First-principles data

Ba₃Cu₂Cd₂As₄ [P-3m1] by DFT-PBEsol → compression modulus 56 GPa
In₂Ga₂P₃As [Cmm2] by DFT-PBEsol → compression modulus 71 GPa
TiCrIr₆ [P4/mmm] by PET-OMat-S (machine-learned potential) → compression modulus 293 GPa
LaCu₃Al₂ [P6/mmm] by PET-OMat-S (machine-learned potential) → compression modulus 88 GPa
RbKCdO₂ [I4mm] by MACE-MPA-0 (machine-learned potential) → compression modulus 24 GPa
double perovskite CaHe₂ZrF₆ by PET-MAD-S 1.6 (machine-learned potential) → compression modulus 53 GPa
Mo₂IrNi [Pmm2] by HISS → compression modulus 325 GPa
TiZnAl₂ [I4/mmm] by SevenNet-l3i5 (machine-learned potential) → compression modulus 100 GPa
MgMoSe₄ [P2/c] by PET-OMAD-S (machine-learned potential) → compression modulus 54 GPa
NaPd₂ [Fd-3m] by hybrid DFT (HSE06) → compression modulus 83 GPa
Cd₇S₄TeSe₂ [Cm] by Stillinger-Weber (force field) → compression modulus 56 GPa
HgSn₄Se₅ [I4/m] by DFT-PBEsol → compression modulus 57 GPa
CsRbCa₂Bi₂ [P4mm] by PET-MAD-S 1.6 (machine-learned potential) → compression modulus 16 GPa
MgHgZnS3 [Pmm2] by DFT-PBEsol → compression modulus 65 GPa
Sc₃Cu₂Zn₃ [P-62m] by DFT-PBEsol → compression modulus 90 GPa
MgScPdCu [F-43m] by MACE-MPA-0 (machine-learned potential) → compression modulus 77 GPa